Calculated properties

formula & case & functional & result \\
\hline
gaseous BiEt2 & - & PBE0-D3(BJ) & Bi-C distance (centre to ligand) 2.269 Å; intrinsic atomic orbital charge on the central Bi 0.41 e; Bader charge on the central Bi 0.58 e \\
gaseous BiMe3 & name: trimethylbismuth & ωB97X-D3(BJ) & Bi-C distance (center to ligand) 2.230 Å; C-Bi-C angle 93 degrees \\
gaseous Bi(vinyl)2⁺ & singlet, cation of: divinylbismuth & ωB97X-D3(BJ) & Bi-C distance (center to ligand) 2.148 Å; C-Bi-C angle 97 degrees \\
gaseous BiEt & - & PBE0-D3(BJ) & Bi-C distance (centre to ligand) 2.271 Å; intrinsic atomic orbital charge on the central Bi 0.19 e; Bader charge on the central Bi 0.28 e \\